DFT results

formula & symmetry & case & theory & remark & formation energy for E$_{F}$ in the middle of the band gap [eV] \\
\hline
cubic ordered Hg$_{0.125}$Cd$_{0.875}$Te & F$\bar{4}$3m, no. 216 & Te-site vacancy, lattice site 16e (0.87, 0.87, 0.87), growth environment where the defect forms most readily & r2SCAN+rVV10 with HSE06 band edges & further charges may be stable & 1.79 \\